First-principles data

According to r2SCAN+rVV10 with HSE06 band edges, the Sr_In defect in zincblende indium monoantimonide (remark: an unsure finite-size correction; not converged with the cell's size; spin-orbit coupling matters here, and is left out; a charge may not be stable; this method missed its lab check) has a (+1/-1) defect level above the top of the valence band of 0.07 eV and a (+1/-1) defect level below the bottom of the conduction band of 0.29 eV.
At the r2SCAN+rVV10 level, the reaction HCl(g) → Cl(surface) + 1/2 H2(g) on Ge(111)-Cl surface with 6.4 nm⁻² of additional adsorbed Cl on top of one Cl per top Ge atom (simulation cell with a 1.25 nm² cross-section parallel to the surface) (remark: this method missed its lab check on metals; a rebuilt layer, which a real surface needn't reach) shows a ΔE_r averaged over coverage from 0 to this value of -0.13 eV.
At the r2SCAN+rVV10 level, a cluster of 4 Fe atoms on the clean rutile TiO2(110) surface (not reacted with the substrate) (remark: this method missed its lab check; depends on the slab's thickness) shows an energy change on going from the flat-lying to the heaped or upright form of 0.40 eV.
At the r2SCAN+rVV10 level, (001)-oriented polar orthorhombic Hf0.5Zr0.5O2 (space group Pca2_1) between short-circuited nitrogen-terminated ZrN(111) electrodes (8 cation planes (ordered alloy), rock-salt ZrN under strain to fit the film, abrupt single-domain interfaces, polarization taken relative to cubic fluorite, planes counted from the interface P is pointing away from) (remark: not checked against measurements; the electrode is strained by up to 6.7%; an electrode reconstructed) shows an out-of-plane polar cation–anion displacement δ_z in cation plane 2 of 0.35 Å, an out-of-plane polar cation–anion displacement δ_z in cation plane 3 of 0.35 Å, an out-of-plane polar cation–anion displacement δ_z in cation plane 4 of 0.31 Å, an out-of-plane polar cation–anion displacement δ_z in cation plane 5 of 0.32 Å, an out-of-plane polar cation–anion displacement δ_z in cation plane 6 of 0.31 Å and an out-of-plane polar cation–anion displacement δ_z in cation plane 7 of 0.33 Å.
At the r²SCAN level, O_i close to the Ge(001)–HfO2 boundary (0.5 Å into the Ge from interface 1, the upper (001) face of Ge against HfO2, bonded to 2 Ge at charge +2, bonded to 1 Ge + 1 Hf at charge -2) (remark: one site in one model; one charge is only metastable; includes a wider rearrangement of the stack; the defect moves or rebonds away from this site; not converged with the cell's size; its depth differs with its charge; the same calculation in HSE06 missed its lab check) shows a Fermi energy relative to the Ge VBM at which charge states 0 and -1 are equally stable of 1.34 eV and a Fermi energy relative to the Ge VBM at which charge states 0 and -2 are equally stable of 0.72 eV.
At the PBEsol level, random substitution of silicon by zirconium in nickel monosilicide (Pnma) (defect-to-lattice-site ratio 12.0:100, corresponding to 24% of the silicon positions) (remark: the lattice partly rebuilt itself on relaxing; a cell changed shape, which a film might not allow; not fully relaxed) shows a minimum interatomic distance r_min for Zr-Zr pairs of 3.05 Å, a minimum Zr–Si nearest-neighbor distance of 2.62 Å, a minimum Zr–Ni nearest-neighbor distance of 2.42 Å, a minimum interatomic distance r_min for Si-Si pairs of 2.37 Å, a minimum Si–Ni nearest-neighbor distance of 2.14 Å and a minimum interatomic distance r_min for Ni-Ni pairs of 2.32 Å.
At the rev-vdW-DF2 level, the reaction HCOOH* → HCOO* + H* on Ir(211) precovered with 12.8 F per nm² (1.09 nm² cell) (remark: the barrier may be too high, as the path starts above the reactants' lowest state; the layer rearranges into a higher form than its reference, and a lower one may exist) shows an O-H bond length in the transition state (breaking bond) of 1.40 Å, a transition-state imaginary-mode wavenumber with immobile slab atoms, sign dropped of 878 cm-1, a net Bader charge of the adsorbate at the transition state of -0.11 e and a ZPE difference between transition state and initial state of -0.20 eV.
At the optB88-vdW//rev-vdW-DF2 level, the reaction Al(iPr-amd)(C2H5)2* → Al(iPr-amd)(C2H5)* + C2H5* on Al/Cu-terminated θ-CuAl2(101) (iPr-amd: N,N'-diisopropylacetamidinate) (remark: the same calculation in rev-vdW-DF2 missed its lab check) shows a reaction barrier measured from the adsorbed reactant of 0.48 eV and a transition-state energy referenced to the vapour-phase reactant of -0.77 eV.
At the r²SCAN level, an In atom (neighbours O at 2.08, 2.10, 2.18 and 2.35 Å; H at 1.78 Å; nearest metal Zn at 3.07 Å; 1.78 Å from the defect) at an O vacancy with one H 2.7 Å away (charge 0; as H on metal; the missing O was bonded to 2 In and 2 Zn; the metals nearest to the vacant site are In at 2.0 Å, Zn at 2.0 Å, In at 2.2 Å, Zn at 2.7 Å and Ga at 3.6 Å) in amorphous phase of In-Ga-Zn-O with 5:1:6 cation stoichiometry (remark: a learned potential made the glass; this form is never the stable one in HSE06) shows a l = 0 component of the spin population in the atom's PAW augmentation sphere of -0.004 electrons, a spin-up minus spin-down p occupancy of the atom's PAW sphere of 0.005 electrons and a d contribution to the atomic spin moment inside the PAW sphere of 0.008 electrons.
According to ωB97X-D3(BJ), the gas-phase ligand exchange BCl(CH2CH3)2 + Zn(C2H5)2 → B(CH2CH3)3 + Zn(C2H5)Cl has an entropy of reaction at 298 K and 1 bar of -20.6 J/(mol K) and a zero-point vibrational energy contribution to the heat of reaction of 2.6 kJ/mol.
At the G0W0@ωB97X-D3(BJ)//ωB97X-D3(BJ) level, gaseous MoBr2(CO)3 (name: dibromotricarbonylmolybdenum) (remark: not checked against measurements; a ground state's spin is unsure) shows a binding energy of occupied level 7 counted down from the HOMO, degenerate levels counted once of 11.7 eV, a binding energy of occupied level 8 counted down from the HOMO, degenerate levels counted once of 12.3 eV, a binding energy of occupied level 9 counted down from the HOMO, degenerate levels counted once of 15.4 eV, a binding energy of occupied level 10 counted down from the HOMO, degenerate levels counted once of 15.8 eV, a binding energy of occupied level 11 counted down from the HOMO, degenerate levels counted once of 16.4 eV and a binding energy of occupied level 12 counted down from the HOMO, degenerate levels counted once of 17.1 eV.
At the RPBE-D3//r2SCAN+rVV10 level, NF3 over fluorinated c-Y2O3(111) (bixbyite, 3.1 F_br per nm²) (adsorbed as the whole molecule, 0.52 per square nanometre) (remark: not checked against measurements; at best metastable, as a reacted form is lower in r2SCAN+rVV10) shows a ΔE_ads (negative means binding) of -0.19 eV.
At the r²SCAN level, a Zn atom (bonded to 4 O; 2.75 Å from the defect) at interstitial H (charge -1; as a hydroxyl; nearest metals Ga at 2.4 Å, Ga at 2.7 Å, Ga at 2.7 Å, Zn at 2.7 Å and Zn at 2.7 Å) in amorphous phase of In-Ga-Zn-O with 1:3:2 cation stoichiometry (remark: not checked against measurements; a learned potential made the glass; metals trap two of the electrons, and in HSE06 such forms are almost never as stable as charge +1; includes a lasting rearrangement of the glass; without the cell's charged background, about 0.2 eV higher per unit of positive charge; with the core hole its sign may differ) shows a Zn 1s binding energy shift without final-state effects, relative to the Zn average in the defect-free film of -0.39 eV and an initial-state Zn 1s core-level shift (CLS) from the same atom's binding energy in the pristine structure of 0.03 eV.
According to r²SCAN, SiC (F-43m) (under a constant hydrostatic tension of 2 GPa, in tension along [100], other stresses relaxed, stress and strain counted from the hydrostatic state) has a min. Si-C distance at max. stress (neighbors defined at zero strain) of 2.13 Å and a length of the longest original Si–C bond at the stress maximum of 2.13 Å.
According to r²SCAN, the (N_i–B_Ga) defect complex in wurtzite gallium mononitride (P63mc) (charge +2, Cs symmetry, local vibrational mode: the 3rd highest of 11) has a vibration angle of the defect's B atom with respect to the c-axis of 62 deg.
At the LC-ωPBE-D3(BJ)/SMD//B3LYP-D4 level, the aqueous cleavage of the Si-O bond of Si(OH)3-OGe(OH)3 (a cluster model of SiGe's oxide) by HF with HCl (extra explicit H2O: 3, etchant: 1 mol/L, preassociated, mechanism: associative) (remark: this method missed its lab check) shows a free energy of the pre-reaction complex with respect to the isolated reactants at 25 °C of 9.9 kJ/mol, a Gibbs free energy of the first transition state (Si-F bond formation) relative to the separated reactants at 25 °C of 59.6 kJ/mol, a G_rel of the 1st intermediate (adduct, T = 25 °C, referenced to separated reactants) of 27.6 kJ/mol, a Gibbs free energy of the second transition state (H transfer) relative to the separated reactants at 25 °C of 29.8 kJ/mol, a Gibbs free energy of the second intermediate (adduct) relative to the separated reactants at 25 °C of 14.7 kJ/mol and a ΔG‡ for Si-O bond cleavage via TS3 measured from the separated reactants at 25 °C of 25.3 kJ/mol.